Computed values

We ran r2SCAN on intermetallic Ca₂Rh₂Zn (space group Immm, #71) and found that its density is 5.82 g/cm³, its energy above competing phases is -13 meV/atom, its cohesive energy is 3.79 eV/atom and its states at Fermi level is 0.43 per eV per atom. When intermetallic FeCo₄Ga (space group P3m1, #156) is calculated with r2SCAN, the density is 8.75 g/cm³, the energy above competing phases is 33 meV/atom, the cohesive energy is 4.52 eV/atom and the states at Fermi level is 0.69 per eV per atom. We ran the study of doping limits (r²SCAN+rVV10, against HSE06's band edges) on K₂ZnSnTe₄ (potassium zinc tin telluride) (space group I4̄2m, #121) and found that its p-type doping limit above the valence-band top is 0.22 eV and its n-type doping limit below the conduction-band bottom is -0.27 eV. We ran r²SCAN+rVV10 on the (100) face of Cd₅Al₂Te₈ (cadmium aluminum telluride) (space group I4̄m2, #119) and found that its ionization potential is 5.54 eV. We ran r2SCAN on the (111) face of Sr₆In₂N (strontium indium nitride) (space group Fm3̄m, #225) and found that its surface energy is 0.52 J/m². We ran r2SCAN on intermetallic Nb₃Mo₁₃ (space group Pm3̄m, #221) and found that its bulk modulus is 256 GPa. We ran r²SCAN+rVV10 on chalcopyrite lithium indium disulfide and found that its bulk modulus is 43 GPa. We ran r2SCAN on LaBCO (Ba₂LaCu₃O₇) (space group Pmmm, #47) and found that its shear modulus is 62 GPa and its Young's modulus is 160 GPa.